K5AuP2 (R-3m) | PET-OMat-S (machine-learned potential) | lowest optical phonon at the zone centre (negative if imaginary): 45.46 cm⁻¹